DFT results

Calculations on melt-quenched amorphous In-Zn-O (cation ratio In:Zn = 52:48) with r2SCAN+rVV10 (remark: a learned potential made the glass) yield a Cahill-Watson-Pohl minimum thermal conductivity at T = 300 K of 0.89 W/(m·K), a Cahill–Pohl κ_min in the high-temperature limit of 1.0 W/(m·K), a compressional wave velocity of 4.96 km/s and a transverse speed of sound of 2.43 km/s.

Calculations on melt-quenched amorphous SiON (36.2 at.% Si, 46.6 at.% O and 17.2 at.% N) with r2SCAN+rVV10 (remark: a learned potential made the glass) yield a Cahill-Watson-Pohl minimum thermal conductivity at T = 300 K of 1.3 W/(m·K), a Cahill–Pohl κ_min in the high-temperature limit of 1.6 W/(m·K), a compressional wave velocity of 7.32 km/s and a transverse speed of sound of 4.26 km/s.

With r2SCAN+rVV10, we obtain for melt-quenched amorphous As–Sb–Se (14 at.% As, 25 at.% Sb and 61 at.% Se) (remark: a learned potential made the glass; its conductivities tend to be high) a Cahill-Watson-Pohl minimum thermal conductivity at T = 300 K of 0.26 W/(m·K), a Cahill–Pohl κ_min in the high-temperature limit of 0.26 W/(m·K), a compressional wave velocity of 2.22 km/s and a transverse speed of sound of 1.15 km/s.

Calculations on melt-quenched amorphous zinc tin gallium oxide (Sn/(Zn+Sn+Ga) = 0.18, Ga/(Zn+Sn+Ga) = 0.06) with r2SCAN+rVV10 (remark: a learned potential made the glass) yield a Cahill-Watson-Pohl minimum thermal conductivity at T = 300 K of 0.95 W/(m·K), a Cahill–Pohl κ_min in the high-temperature limit of 1.1 W/(m·K), a compressional wave velocity of 5.11 km/s and a transverse speed of sound of 2.51 km/s.

With r2SCAN+rVV10, we obtain for melt-quenched amorphous Si₀.₃₂₃B₀.₄₅₂C₀.₂₂₆:H (7 at.% H, density 2.500 g/cm³) (remark: a learned potential made the glass) a Cahill-Watson-Pohl minimum thermal conductivity at T = 300 K of 1.7 W/(m·K), a Cahill–Pohl κ_min in the high-temperature limit of 2.6 W/(m·K), a compressional wave velocity of 10.2 km/s and a transverse speed of sound of 6.17 km/s.

With r2SCAN+rVV10, we obtain for melt-quenched amorphous zinc hafnium magnesium oxide (Hf/(Zn+Hf+Mg) = 0.25, Mg/(Zn+Hf+Mg) = 0.25) (remark: a learned potential made the glass) a Cahill-Watson-Pohl minimum thermal conductivity at T = 300 K of 0.94 W/(m·K), a Cahill–Pohl κ_min in the high-temperature limit of 1.1 W/(m·K), a compressional wave velocity of 4.99 km/s and a transverse speed of sound of 2.53 km/s.

With r2SCAN+rVV10, we obtain for melt-quenched amorphous silicon strontium aluminum oxide (Sr/(Si+Sr+Al) = 0.2, Al/(Si+Sr+Al) = 0.19) (remark: a learned potential made the glass) a Cahill-Watson-Pohl minimum thermal conductivity at T = 300 K of 0.94 W/(m·K), a Cahill–Pohl κ_min in the high-temperature limit of 1.1 W/(m·K), a compressional wave velocity of 5.26 km/s and a transverse speed of sound of 3.00 km/s.

With r2SCAN+rVV10, we obtain for amorphous Ti79La13Nb8 oxide (remark: a learned potential made the glass) a Cahill-Watson-Pohl minimum thermal conductivity at T = 300 K of 1.1 W/(m·K), a Cahill–Pohl κ_min in the high-temperature limit of 1.3 W/(m·K), a compressional wave velocity of 6.14 km/s and a transverse speed of sound of 3.13 km/s.

With r2SCAN+rVV10, we obtain for amorphous Ge19As17S33Se31 (remark: a learned potential made the glass; its conductivities tend to be high) a Cahill-Watson-Pohl minimum thermal conductivity at T = 300 K of 0.29 W/(m·K), a Cahill–Pohl κ_min in the high-temperature limit of 0.29 W/(m·K), a compressional wave velocity of 2.34 km/s and a transverse speed of sound of 1.28 km/s.

Calculations on melt-quenched amorphous hafnium yttrium aluminum oxide (Y/(Hf+Y+Al) = 0.31, Al/(Hf+Y+Al) = 0.25) with r2SCAN+rVV10 (remark: a learned potential made the glass) yield a Cahill-Watson-Pohl minimum thermal conductivity at T = 300 K of 0.98 W/(m·K), a Cahill–Pohl κ_min in the high-temperature limit of 1.1 W/(m·K), a compressional wave velocity of 5.29 km/s and a transverse speed of sound of 2.74 km/s.

With r2SCAN+rVV10, we obtain for melt-quenched amorphous As–Se (23 at.% As and 77 at.% Se) (remark: a learned potential made the glass; its conductivities tend to be high) a Cahill-Watson-Pohl minimum thermal conductivity at T = 300 K of 0.24 W/(m·K), a Cahill–Pohl κ_min in the high-temperature limit of 0.24 W/(m·K), a compressional wave velocity of 2.05 km/s and a transverse speed of sound of 1.07 km/s.

Calculations on amorphous Ga23La22Te55 oxide with r2SCAN+rVV10 (remark: a learned potential made the glass) yield a Cahill-Watson-Pohl minimum thermal conductivity at T = 300 K of 0.62 W/(m·K), a Cahill–Pohl κ_min in the high-temperature limit of 0.65 W/(m·K), a compressional wave velocity of 3.48 km/s and a transverse speed of sound of 1.91 km/s.